First-principles data

Q: What does MS2 give for the barium bismuth oxide Ba$_{2}$Bi$_{2}$O$_{5}$ in No. 14?
A: The effective mass of electrons is 0.65 m_e.

Q: What does vdW-DF-cx give for a sheet of MoSSe (both in-plane lattice constants changed by +3%)?
A: The effective mass of electrons is 0.47 m_e.

Task: estimate the PBEsol result for the scandium gallium indium nitride Sc$_{2}$GaIn$_{3}$N$_{6}$ in No. 8 (ε$_{biax}$ = -2% in the (100) plane).
Answer: effective mass of electrons 0.19 m_e

Task: estimate the PBE result for the magnesium lanthanum niobium oxide Mg$_{2}$LaNbO$_{6}$ in No. 225 (remark: doubtful: the gap is so narrow that the bands may be inverted).
Answer: effective mass of electrons 0.20 m_e

Task: estimate the optB88-vdW result for the calcium tin titanium oxide CaSnTi$_{2}$O$_{6}$ in No. 25 (remark: doubtful).
Answer: effective mass of electrons 1.10 m_e

Task: estimate the WC result for B1 barium sulfide (ε$_{biax}$ = +1.5% in the (001) plane) (remark: doubtful).
Answer: effective mass of electrons 0.40 m_e

Q: What does PBEsol give for Cu2InAlSe4 in I-4 (-3% uniaxial strain along [100]) (remark: doubtful: the gap is so narrow that the bands may be inverted)?
A: The effective mass of electrons is 0.04 m_e.

Task: estimate the LAK result for Sn$_{2}$GeSiO$_{8}$ in No. 115.
Answer: effective mass of electrons 0.42 m_e